{"formula": "Ca2 Ga2 O5", "sg": "Ima2, No. 46", "case": "1s core orbital of oxygen", "xc": "HSE06", "binding energy with respect to the top of the valence band [eV]": 527.18}
{"formula": "zinc blende gallium monoarsenide", "sg": "F-43m, No. 216", "case": "2p core orbital of gallium, reference: gallium, in space group 64", "xc": "r2SCAN", "binding energy with respect to the top of the valence band [eV]": 1116.65, "core-electron binding energy shift (ΔCEBE) [eV]": 0.25, "initial-state component of the XPS chemical shift [eV]": -0.32, "screening contribution to the core-level shift [eV]": 0.56}